## pristine (11-20) facet of GaN, reaction AsH3(g) → AsH2* + H* (dissociative adsorption; AsH2 goes to the Ga atom and H to the N atom) at two bonded surface atoms (bare Ga and bare N), lateral cell size 1.14 nm²
HSE06-D3(BJ)//r2SCAN+rVV10 results
remark: not checked against measurements
reactant adsorption energy (negative if bound): -1.00 eV
E(product) − E(separated reactants): -1.96 eV

## unpassivated clean InN(11-20) surface, reaction NH3(g) → NH2* + H* (dissociative adsorption; NH2 goes to the In atom and H to the N atom) at two bonded surface atoms (bare In and bare N), lateral cell area of 1.40 nm²
ωB97M-V//r2SCAN+rVV10 results
remark: not checked against measurements
adsorption energy before reaction (negative if bound): -1.57 eV
E(product) − E(separated reactants): -1.48 eV

## α-cristobalite SiO2(101) surface with 4.9 single silanol groups/nm², reaction O-BCl2* + H2O2 → O-BCl(OOH)* + HCl (co-reactant's ligand exchange; following O-H* + BCl3 → O-BCl2* + HCl; the grafted B is bonded to one O of the surface), lateral cell size 1.63 nm²
r2SCAN+rVV10 results
remark: not checked against measurements
reactant adsorption energy (negative if bound): -0.89 eV
ΔE_rxn (separated reactants → separated products): -0.46 eV
ΔE_rxn (separated reactants → separated products, best site found): -0.74 eV
reaction energy from isolated reactants to adsorbed products (before desorption): -0.98 eV
energy required to desorb the gaseous product: 0.52 eV

## clean GaAs(110) under −1.5% biaxial strain, reaction Ga(CH3)3(g) → Ga(CH3)2* + CH3* (dissociative adsorption; Ga(CH3)2 goes to the As atom and CH3 to the Ga atom) at two bonded surface atoms (bare Ga and bare As), lateral cell area of 1.31 nm²
rev-vdW-DF2//r2SCAN+rVV10 results
remark: not checked against measurements
adsorption energy before reaction (negative if bound): -0.74 eV
E(product) − E(separated reactants): -1.11 eV

## (100)-(2×1) Si0.5Ge0.5 with one Cl on each dimer atom, etch step (*Ge)(*Si)(*SiCl)GeCl + Cl(g) → (*Si)(*SiCl)GeCl2 + *Ge• (Cl• breaking the Ge-Ge back bond), at a site where one Ge atom starts bonded to Cl at 2.16, Si at 2.41, Si at 2.47, Ge at 2.44 Å, 1.22 nm² cell
RPBE//r2SCAN+rVV10 results
remark: not checked against measurements; one random arrangement of the alloy; without the halogen atom's spin-orbit coupling
adsorption energy before reaction (negative if bound): -0.12 eV

## Si(111), with one H on each top Si atom, etch step (*Si)SiI3 + HF(g) → *SiH + SiI3F(g) (HF breaking the last Si-Si back bond), 1.15 nm² cell
rev-vdW-DF2//r2SCAN+rVV10 results
remark: not checked against measurements
reactant adsorption energy (negative if bound): -0.22 eV
ΔE (separated reactants → separated products): -0.65 eV
reaction energy from separated reactants to adsorbed products: -1.02 eV
E_des of the gaseous product: 0.37 eV

## H/Ge(100)-(2×1) with H-Ge-Ge-H dimers, etch step (*Ge)2Ge(OH)2 + H2O(g) → (*Ge)Ge(OH)3 + *GeH (H2O breaking the Ge-Ge back bond; once the site has reacted with 1 H2O), 1.28 nm² slab model
HSE06-D3(BJ)//r2SCAN+rVV10 results
remark: not checked against measurements
reactant adsorption energy (negative if bound): -0.48 eV
energy change on forming the product from the separated reactants: 0.31 eV

## (110) surface of MgF2, ligand transfer F* + Ga(NMe2)3 → NMe2* + GaF(NMe2)2, which hands NMe2 to a top Mg atom (originally bonded to 5 F), A = 1.58 nm² per surface cell
RPBE//r2SCAN+rVV10 results
remark: not checked against measurements
adsorption energy before reaction (negative if bound): 0.07 eV
ΔE_rxn (separated reactants → separated products): 2.02 eV
reaction energy from the separated reactants to the adsorbed products, before desorption: 1.52 eV
energy change on desorption of the gaseous product: 0.49 eV

## H-terminated diamond(100)-(2×1) with one H per dimer atom, etch step (*C)2(*CH)CH + Br(g) → (*C)2(*CH)C• + HBr(g) (Br• taking H), A = 1.01 nm² per surface cell
r2SCAN+rVV10 results
remark: not checked against measurements; the gas has taken charge in one state, which semilocal DFT tends to put too low; without the halogen atom's spin-orbit coupling
adsorption energy before reaction (negative if bound): -0.77 eV

## bare β-Si3N4(0001), reaction SiH2(NEt2)2 → SiH2(NEt2)* + NEt2* (dissociative adsorption), lateral cell size 1.50 nm²
r2SCAN+rVV10 results
remark: not checked against measurements; that state lies past the path's highest saddle
reactant adsorption energy (negative if bound): -4.59 eV

## adsorbate-free Y2O3(111) (bixbyite), ligand transfer O* + MoF6 → O-MoF5* + F*, which hands F to a top Y atom (originally bonded to 5 O), A = 1.94 nm² per surface cell
RPBE//r2SCAN+rVV10 results
remark: not checked against measurements
adsorption energy before reaction (negative if bound): -1.80 eV

## (-111) surface of HfF4, ligand transfer F* + Si(CH3)4 → CH3* + SiF(CH3)3, which hands CH3 to a top Hf atom (originally bonded to 6 F), A = 1.78 nm² per surface cell
rev-vdW-DF2//r2SCAN+rVV10 results
remark: not checked against measurements
adsorption energy before reaction (negative if bound): -0.29 eV
ΔE_rxn (separated reactants → separated products): 0.73 eV
reaction energy from the separated reactants to the adsorbed products, before desorption: 0.34 eV
energy change on desorption of the gaseous product: 0.40 eV

## ZB ZnS(110) with H2S at one per top Zn site, one in three dissociated to SH and H, etch step *Zn + *SH + HCl(g) → *Zn-Cl + H2S(g) (HCl turning SH into H2S), A = 1.22 nm² per surface cell
rev-vdW-DF2//r2SCAN+rVV10 results
remark: not checked against measurements; the reference surface relaxed to a lower form
adsorption energy before reaction (negative if bound): -0.33 eV
ΔE_rxn (separated reactants → separated products): -0.36 eV
ΔE_rxn (separated reactants → separated products, most favourable site found): -0.37 eV

## hydroxylated m-ZrO2(001) surface with 7.5 nm⁻² of bridging OH, reaction O-AlMeCl* + H2O → O-AlCl(OH)* + CH4 (co-reactant's ligand exchange; following O-H* + AlMe2Cl → O-AlMeCl* + CH4; the grafted Al is bonded to two O and one OH of the surface), lateral cell size 1.07 nm²
r2SCAN+rVV10 results
remark: not checked against measurements
reactant adsorption energy (negative if bound): -1.06 eV
ΔE_rxn (separated reactants → separated products): -1.62 eV
ΔE_rxn (separated reactants → separated products, best site found): -1.99 eV
reaction energy from isolated reactants to adsorbed products (before desorption): -1.89 eV
energy required to desorb the gaseous product: 0.27 eV

## hydroxylated anatase TiO2(001), with 4.7 terminal OH per nm², etch step *Ti + *OH + HI(g) → *Ti-I + H2O(g) (HI turning OH into H2O), 1.28 nm² cell
rev-vdW-DF2//r2SCAN+rVV10 results
remark: not checked against measurements
adsorption energy before reaction (negative if bound): -0.35 eV
ΔE_rxn (separated reactants → separated products): 1.09 eV
ΔE_rxn (separated reactants → separated products, most favourable site found): 0.08 eV
reaction energy from the separated reactants to the adsorbed products, before desorption: -0.52 eV

## F-terminated α-Al2O3(0001) (10.2 F/nm²), ligand transfer F* + Sn(acac)2 → acac* + SnF(acac), which hands acac to a top Al atom (originally bonded to 2 O and 2 F), A = 1.37 nm² per surface cell
rev-vdW-DF2//r2SCAN+rVV10 results
remark: not checked against measurements; the starting site has a lower form
adsorption energy before reaction (negative if bound): -0.37 eV
ΔE_rxn (separated reactants → separated products): -1.26 eV
reaction energy from the separated reactants to the adsorbed products, before desorption: -2.05 eV
energy change on desorption of the gaseous product: 0.78 eV

## bare RuO2(110), etch step CHF3(g) → CHF2 (on 1 O and 1 Ru) + F (on 1 Ru) (CHF3 breaking its C-F bond), 1.18 nm² cell
RPBE//r2SCAN+rVV10 results
remark: not checked against measurements; its electronic state is in doubt; r2SCAN+rVV10's magnetism here may be an artefact
adsorption energy before reaction (negative if bound): 0.18 eV
energy of the product relative to the separated reactants: -0.80 eV

## fluorinated (-111) facet of m-HfO2 carrying 18.3 F per square nanometre, ligand transfer F* + SiCl(CH3)3 → Cl* + SiF(CH3)3, which hands Cl to a top Hf atom (originally bonded to 5 F and 3 O), A = 1.31 nm² per surface cell
RPBE//r2SCAN+rVV10 results
remark: not checked against measurements; the starting site has a lower form; the surface is metastable, as it has a lower form
adsorption energy before reaction (negative if bound): 0.35 eV
energy of the separated products relative to the separated reactants, in the most stable surface configuration found: 0.22 eV